Li4AuI2Cl [P2/m, #10]; r2SCAN; average of the 6 shortest interatomic distances from the Li site: 2.833 Å
Li3AlGa2O6 [C2/m]; PBEsol; average of the 6 shortest interatomic distances from the Li site: 2.128 Å
LiTeF6 [Fm-3m, #225]; r2SCAN (remark: doubtful); average of the 6 shortest interatomic distances from the Li site: 2.015 Å
Li4HCl2Br [P2/m, #10]; r2SCAN; average of the 6 shortest interatomic distances from the Li site: 2.562 Å